Computed values

Crystal  Symmetry  Functional  Volume per atom [Å3/atom]
GeBiSbTe₄  C2/m  MACE-MPA-0 (machine-learned potential)  31